RbRa2IO6 (space group R-3, no. 148)
functional: r2SCAN+SOC
energy separation of the spin-split valence bands: 0.00 meV
spin-splitting coefficient α_VB: 0.00 eV Å
CB spin splitting: 0.00 meV
spin-splitting coefficient α for conduction electrons: 0.00 eV Å

alpha-MnTe (space group P63/mmc)
functional: r2SCAN+SOC
magnetocrystalline anisotropy energy per unit volume: -0.46 MJ/m³
anisotropy energy E_ani: -0.14 meV per magnetic atom

Ca2AuN (space group R3m)
functional: HSE
theoretical bandgap: 0.99 eV

CaScAlSiO6 (space group C2)
functional: r²SCAN
average Bader volume of Ca: 11.8 Å³
average Bader volume of Sc: 8.3 Å³
average Bader volume of Al: 3.5 Å³
average Bader volume of Si: 2.8 Å³
average Bader volume of O: 15.1 Å³

VO2 (space group C2/c, no. 15)
functional: r2SCAN+U shifted to the HSE06 gap
long-wavelength refractive index: 2.31
ε_inf: 5.35
refractive index at a wavelength of 589 nm: 2.61
birefringence in the long-wavelength limit: 0.180
birefringence at a wavelength of 589 nm: 0.289
energy at which direct absorption first reaches 1 per micrometre: 2.25 eV
experiment: VO2 (P21/c): refractive index 2.51 (at 630 nm), electronic permittivity 9.7

Y2(CN2)NBr (space group Cmmm, no. 65)
functional: r²SCAN
r2SCAN gap without SOC: 2.19 eV

BiAlO3 (space group P2_1/c, no. 14)
functional: r²SCAN
electron DOS mass m_de: 0.92 mₑ
effective density of states in the conduction band at 300 K: 2.2e+19 cm^-3
CB1–CB2 separation: 1.00 eV
effective mass of holes: 1.7 mₑ
density-of-states mass m_d* for holes: 5.0 mₑ
valence band effective density of states N_v at 300 K: 2.8e+20 cm^-3

Ba2Pd12Sn7 (space group P-3, no. 147)
functional: r²SCAN
formation energy from the elements: -0.57 eV/atom

La3Au2N (space group C2/c, no. 15)
functional: r²SCAN
N(E_F) including spin-orbit coupling: 0.57 per eV per atom

ScTaVO6 (space group P4_2nm, no. 102)
functional: r2SCAN+U
E_above_hull: 50 meV/atom
D_calc: 6.17 g cm⁻³
formation energy with SOC: -3.157 eV/atom

InGa4Bi (space group F-43m)
functional: r²SCAN
In-5s N(E_F) per eV per In atom: 0.18
In-5p N(E_F) per eV per In atom: 0.31
Ga-4s N(E_F) per eV per Ga atom: 0.13
Ga-4p N(E_F) per eV per Ga atom: 0.31
Bi-6s N(E_F) per eV per Bi atom: 0.043
Bi-6p N(E_F) per eV per Bi atom: 0.63

PbPd2Pa2S6 (space group P-1)
functional: r²SCAN
principal component of the electric field gradient at the lead site: 9.40 ×10²¹ V/m²
lead electric field gradient (EFG) asymmetry parameter: 0.64
principal component of the electric field gradient at the protactinium site: 13.4 ×10²¹ V/m²
protactinium electric field gradient (EFG) asymmetry parameter: 0.56